Simulation summary

| compound | space group | system | functional | net μ_spin per cell [Bohr magnetons] | maximum local spin moment [Bohr magnetons] |
|---|---|---|---|---|---|
| Ba6Ni2SiO7 | P1 | far pair | PBEsol | 4 | 1.153 |